{"formula": "SnGeSeTe", "sg": "Pm", "xc": "rev-vdW-DF2", "remark": "doubtful: the gap is so narrow that the bands may be inverted", "effective mass of electrons [m₀]": 0.22}
{"formula": "tetragonal ordered Rb0.5K1.5SeBr6", "sg": "P-4m2, no. 115", "xc": "PBEsol+D3(BJ)", "effective mass of electrons [m₀]": 0.39}
{"formula": "Mg6As3P", "sg": "R-3m", "xc": "DFT-PBE", "effective mass of electrons [m₀]": 0.10}
{"formula": "In5AlTe6", "case": "sheet", "xc": "DFT-PBEsol", "effective mass of electrons [m₀]": 0.37}
{"formula": "WTeMo2O12", "sg": "Imm2", "xc": "DFT-PBE", "remark": "doubtful", "effective mass of electrons [m₀]": 0.55}
{"formula": "monoclinic CaCdI4", "sg": "P2/m, no. 10", "case": "atomically thin sheet, 3-layer slab", "xc": "PBE+D3", "effective mass of electrons [m₀]": 0.46}
{"formula": "orthorhombic ordered Hf2TiSi0.5Ge0.5O8", "sg": "Pmmm, no. 47", "xc": "DFT-r2SCAN", "effective mass of electrons [m₀]": 1.27}
{"formula": "rhombohedral ordered InAl0.5Ga0.5O3", "sg": "R3, no. 146", "xc": "DFT-PBEsol", "effective mass of electrons [m₀]": 0.23}
{"formula": "SiAs2O7", "sg": "P21/c", "xc": "DFT-PBE", "effective mass of electrons [m₀]": 0.45}
{"formula": "3R-MoS2", "sg": "R3m", "xc": "LDA (VWN)", "effective mass of electrons [m₀]": 0.59, "expt.": "MoS2 (P63/mmc): electron mass = 0.85 m_e (approximate, electron-doped surface layer, density of order 1e13 cm-2, ARPES)"}
{"formula": "triclinic ZrGeSi2N4O2", "sg": "P1, no. 1", "xc": "mBJ", "effective mass of electrons [m₀]": 1.61}
{"formula": "orthorhombic LaYZr2O7", "sg": "Imma, no. 74", "xc": "DFT-PBE", "effective mass of electrons [m₀]": 0.79}
{"formula": "monoclinic Y4TaSbNb2O16", "sg": "C2, no. 5", "xc": "DFT-PBEsol", "effective mass of electrons [m₀]": 2.79}
{"formula": "orthorhombic Mg5ZnCdSe7", "sg": "Imm2, no. 44", "xc": "DFT-r2SCAN", "effective mass of electrons [m₀]": 0.38}
{"formula": "orthorhombic ordered Si1.5Ge0.5C", "sg": "C2221, no. 20", "xc": "DFT-PBE", "effective mass of electrons [m₀]": 0.22}
{"formula": "monoclinic LiCaHSiO4", "sg": "P21, no. 4", "xc": "DFT-PBEsol", "effective mass of electrons [m₀]": 0.49}
{"formula": "trigonal Ba3Zr2SnO9", "sg": "P-3m1, no. 164", "xc": "DFT-PBEsol", "effective mass of electrons [m₀]": 0.76}
{"formula": "monoclinic ordered In0.4Ga0.4Al0.2As", "sg": "Cm, no. 8", "xc": "DFT-r2SCAN", "effective mass of electrons [m₀]": 0.05}
{"formula": "orthorhombic ordered InTe0.5S0.5", "sg": "Pmn21, no. 31", "xc": "PW91", "remark": "doubtful: the k-points may have missed a band edge, or a crossing of bands", "effective mass of electrons [m₀]": 0.22}
{"formula": "monoclinic yttrium orthoniobate", "sg": "P21, no. 4", "xc": "DFT-PBE", "effective mass of electrons [m₀]": 2.01}
{"formula": "monoclinic ordered Hf0.4Zr0.6S2", "sg": "C2/m, no. 12", "case": "atomically thin sheet, layer count 1", "xc": "DFT-r2SCAN", "remark": "doubtful: differences from other cells or methods may come from unequal k-meshes, smearings or other settings", "effective mass of electrons [m₀]": 0.54}
{"formula": "rhombohedral Li4AgCuSb2", "sg": "R3m, no. 160", "xc": "DFT-PBEsol", "remark": "doubtful", "effective mass of electrons [m₀]": 0.06}
{"formula": "CaSc2Te2Se2", "sg": "P2/m", "xc": "DFT-PBE", "remark": "doubtful", "effective mass of electrons [m₀]": 0.38}
{"formula": "tetragonal NaAgAu2F8", "sg": "I422, no. 97", "xc": "DFT (LDA)", "effective mass of electrons [m₀]": 1.80}
{"formula": "tetragonal ordered ZrSn0.5Ge0.5O4", "sg": "I-42m, no. 121", "xc": "DFT-r2SCAN", "effective mass of electrons [m₀]": 0.47}
{"formula": "rhombohedral GeBiSbTe4", "sg": "R3m, no. 160", "xc": "DFT (LDA)", "effective mass of electrons [m₀]": 0.09}
{"formula": "orthorhombic Ca8Bi3SbO2", "sg": "Amm2, no. 38", "xc": "DFT-PBE", "effective mass of electrons [m₀]": 0.22}
{"formula": "trigonal calcium zirconium trioxide", "sg": "P3m1, no. 156", "xc": "DFT (LDA)", "remark": "doubtful", "effective mass of electrons [m₀]": 1.25}
{"formula": "InGaSeTe", "sg": "Cm", "xc": "r²SCAN+D3(BJ)", "effective mass of electrons [m₀]": 0.15}
{"formula": "Ga2TeS", "sg": "R3m", "case": "sheet, 1 layer", "xc": "SCAN", "effective mass of electrons [m₀]": 0.21}
{"formula": "Pb2ZrHfO6", "sg": "P4mm", "xc": "DFT-PBE", "effective mass of electrons [m₀]": 0.33}
{"formula": "alpha-GeSe", "sg": "Pnma", "case": "sheet, 2 layers", "xc": "GLLB-SC", "effective mass of electrons [m₀]": 0.18}